Calculated properties

Crystal; System; Method; Remark; Result
cubic Y2O3; interstitial H atom complexed with interstitial O, charge state +1, C1 symmetry; DFT-r2SCAN; the structure may be metastable in r2SCAN; "bond length H-O (at the defect) 0.987 Å; distance H···O (to the nearest acceptor that the defect's H faces) 1.91 Å; bond length O-O (at the defect) 1.478 Å; net spin moment 0 μB"
cuprite Cu2O; interstitial H atom, Cs-symmetric defect, net charge +1; HSE06 at r2SCAN's lattice; the structure may be metastable in r2SCAN; "bond length H-O (at the defect) 0.971 Å; distance H···O (to the nearest acceptor that the defect's H faces) 2.425 Å"